LAK on r²SCAN geometries predicts that a Zn atom (bonded to 4 O; 2.73 Å from the defect) at interstitial H (charge -1; as H on metal; nearest metals Zn at 1.7 Å, Ga at 1.7 Å, Zn at 2.7 Å, Ga at 3.2 Å and Ga at 3.2 Å) in InGaZnO4 in the amorphous state (remark: such values missed their lab check; a learned potential made the glass; usually not the lowest form at this charge) has a ⁶⁷Zn quadrupole coupling C_Q (eQV_zz/h) of -21.3 MHz.